First-principles data

| compound | space group | functional | volume-specific absorption cross-section σ_abs/V of a small sphere in H₂O (400–700 nm) [μm²/μm³] | volume-specific absorption cross-section σ_abs/V of a small sphere in H₂O (700–1350 nm) [μm²/μm³] |
|---|---|---|---|---|
| Sc3RhGaAl2Sn2 | Amm2 | DFT (r2SCAN) | 11 | 3.9 |
| Sr-Mg-Pd compound Sr3Mg4Pd4 | Immm | DFT (r2SCAN) | 30 | 4.9 |
| Ca-Cu-Zn compound CaCu3Zn2 | P6/mmm | DFT (r2SCAN) | 30 | 2.3 |
| Ca-Mg-Pd compound Ca2Mg2Pd15 | R-3m | DFT (r2SCAN) | 20 | 4.9 |
| Sc-Ni-Ga compound Sc6Ni5Ga | Cmmm | DFT (r2SCAN) | 18 | 11 |
| Fe-Co-Ni-Ir compound FeCoNiIr | Pmmm | DFT (r2SCAN) | 11 | 4.0 |
| ThCr2Si2-type BaRu2As2 | I4/mmm | DFT (r2SCAN) | 18 | 5.0 |
| Mg-Ag-Al compound MgAg12Al3 | P4/mmm | DFT (r2SCAN) | 26 | 1.4 |
| La-Pt-Sn compound LaPt5Sn2 | Immm | DFT (r2SCAN) | 19 | 5.1 |
| Ca-Hf-Pd compound CaHfPd2 | P4/mmm | DFT (r2SCAN) | 31 | 5.2 |
| europium rhodium boride Eu2Rh5B4 | Fmmm | DFT (r2SCAN) | 18 | 4.5 |
| SnTeSe | Pnma | r²SCAN+rVV10 | 14 | 4.3 |
| Zr-Nb-In compound ZrNbIn2 | P4/mmm | DFT (r2SCAN) | 14 | 6.9 |
| DyAs (dysprosium arsenide) | Fm-3m | DFT (r2SCAN) | 12 | 4.4 |
| iron cobalt germanide FeCoGe4 | Cmmm | DFT (r2SCAN) | 5.0 | 2.0 |
| CaIrGe2 | Cmcm | DFT (r2SCAN) | 18 | 8.0 |
| Rh-Cu-Al compound RhCuAl2 | P4/mmm | DFT (r2SCAN) | 25 | 4.7 |
| YNiGa2 | Cmmm | DFT (r2SCAN) | 23 | 6.2 |
| holmium aluminum germanide Ho2Al3Ge4 | Cmce | DFT (r2SCAN) | 9.1 | 2.9 |
| vanadium telluride V3Te | Pm-3n | DFT (r2SCAN) | 9.4 | 2.6 |
| Ba-Rh-In compound BaRhIn | Pnma | DFT (r2SCAN) | 18 | 5.5 |
| potassium plutonium fluoride KPu2F6 | I4/mmm | r²SCAN+U | 4.8 | 1.6 |
| Y4InTe2Se | P2/m | r²SCAN+rVV10 | 21 | 9.9 |
| potassium copper sulfide KCu4S3 | P4/mmm | DFT (r2SCAN) | 5.7 | 8.4 |